Calculated properties

Cl-Si(O)(O)-Si-Br surface dimer; VASP (PBE, half hole); Si(2p) core-electron binding energy shift at the right atom: 0.88 eV
H2N–Si(O)–CH2–Si–H dimer; VASP (PBE, initial state); Si(2p) core-electron binding energy shift at the right atom: -0.02 eV
+2% strained F-Si(O)-O-Si-NH2 dimer; Quantum ESPRESSO (PBE, equivalent core); Si(2p) core-electron binding energy shift at the right atom: 1.48 eV
H–Si–CH2–Si–SH dimers at +1% strain; Quantum ESPRESSO (PBE, equivalent core); Si(2p) core-electron binding energy shift at the right atom: 0.89 eV
surface of F–Si(O)–CH2–Si–Br dimers subjected to a strain of +1%; VASP (PBE, half hole); Si(2p) core-electron binding energy shift at the right atom: 0.91 eV
H2N–Si–O–Si–NH2 dimer under +1.5% strain; VASP (PBE, half hole); Si(2p) core-electron binding energy shift at the right atom: 1.60 eV
H2N–Si(μ-NH)Si–F dimer unit; r2SCAN ΔSCF with a full core hole; Si(2p) core-electron binding energy shift at the right atom: 1.63 eV
Br–Si–NH–Si–H dimers at +2% strain; VASP (PBE, initial state); Si(2p) core-electron binding energy shift at the right atom: 0.01 eV